DFT results

We ran LAK on r2SCAN geometries on an In atom (neighbours O at 1.99, 2.06, 2.09, 2.22 and 2.52 Å; nearest metal Ga at 2.99 Å; 2.46 Å from the defect) at an O vacancy (charge +2; the missing O was bonded to 4 In; nearest metals In at 2.3 Å, In at 2.4 Å, In at 2.5 Å, In at 2.8 Å and In at 3.0 Å) in a-In-Ga-O (cation ratio In:Ga = 2:1) (remark: such values missed their lab check, which had only other elements; a learned potential made the glass) and found that its quadrupole coupling C_Q of ¹¹⁵In is -351 MHz and its field-gradient asymmetry η is 0.49.
We ran HSE06 on r2SCAN geometries on an In atom (bonded to 6 O; 3.70 Å from the defect) at an O vacancy holding one H (charge -1; as H on metal; the missing O was bonded to 3 In and 1 Zn; nearest metals In at 2.1 Å, In at 2.1 Å, Zn at 2.2 Å, In at 2.6 Å and Zn at 3.7 Å) in amorphous In-Ga-Zn-O (In:Ga:Zn = 10:1:1) (remark: such values missed their lab check, which had only other elements; a learned potential made the glass; it may ionize in a larger cell; metals trap two of the electrons, and in HSE06 such forms are almost never as stable as charge +1) and found that its quadrupole coupling C_Q of ¹¹⁵In is -106 MHz.
When an In atom (bonded to 5 O; 2.05 Å from the defect) at an O vacancy (charge +2; the missing O was bonded to 3 In; nearest metals In at 1.9 Å, In at 2.0 Å, In at 2.2 Å, In at 3.7 Å and In at 3.9 Å) in a-In-Zn-O (cation ratio In:Zn = 5:1) is calculated with r2SCAN meta-GGA (remark: such values missed their lab check, which had only other elements; a learned potential made the glass), the quadrupole coupling C_Q of ¹¹⁵In is -353 MHz and the field-gradient asymmetry η is 0.74.
We ran HSE06 on r2SCAN geometries on an In atom (bonded to 6 O at 2.14 to 2.32 Å) in In2O3 with an amorphous structure (no defects, quench #5) (remark: such values missed their lab check, which had only other elements; a learned potential made the glass) and found that its quadrupole coupling C_Q of ¹¹⁵In is 78 MHz.